{"formula": "C₃H₇KN₈O₄", "sg": "P1̄, no. 2", "xc": "r2SCAN+rVV10", "nearest neighbours (K–O) [Å]": 2.68}
{"formula": "BaAu₃Sn₄", "sg": "P4/mmm, no. 123", "xc": "r2SCAN", "mean Bader basin volume (Ba) [Å³]": 27.4, "mean Bader basin volume (Au) [Å³]": 27.2, "mean Bader basin volume (Sn) [Å³]": 24.3}
{"formula": "Ti4AuC2P", "sg": "P-6m2", "xc": "r2SCAN", "mean Bader charge (Ti) [e]": 1.62, "mean Bader charge (Au) [e]": -1.14, "mean Bader charge (C) [e]": -2.00, "mean Bader charge (P) [e]": -1.31}
{"formula": "Mn₂InO₄", "sg": "I4₁/amd, no. 141", "xc": "r2SCAN+U", "volume [Å³ per atom]": 12}